Calculated properties

crystalline WAlC2 deposited on a-ZrO2 was studied in r²SCAN with HSE06 band edges (remark: a learned potential made the glass; doubtful), where its Schottky barrier Φp equals 3.733 eV.